{"compound": "Ag3Cl2", "space_group": "#216", "method": "hybrid DFT (HSE06)", "net magnetization [Bohr magnetons per atom]": 0.00}
{"compound": "K2NiBr6", "space_group": "#14", "method": "r²SCAN+rVV10", "cell volume per atom [Å^3/atom]": 30.1}
{"compound": "Mn3ReO6", "space_group": "#14", "method": "r²SCAN+rVV10", "cell volume per atom [Å^3/atom]": 10.4}
{"compound": "NaGdMnF6", "space_group": "#143", "method": "DFT-PBE", "cell volume per atom [Å^3/atom]": 12.6}